At the HSE12 level, the (100) face of TlHfSe2Cl (space group #11) (8.2 Å film) shows a calculated band gap of 2.66 eV.
According to HSE, ordered Sn0.4Ge0.3Si0.3 (space group #8) (remark: doubtful: the average over energy may be far from the value at the Fermi level itself, and can even change the other way) has a density of states within about 0.4 eV of the Fermi level of 0.094 states/eV per atom.
At the HSEsol level, the (11-20) face of ScCu4P2 (space group #166) (5.9 Å film) shows a calculated band gap of 0.00 eV.
At the GGA-PBEsol level, Pd6SnTe2 (space group P-62m) shows a volume of 17.2 Å³/atom.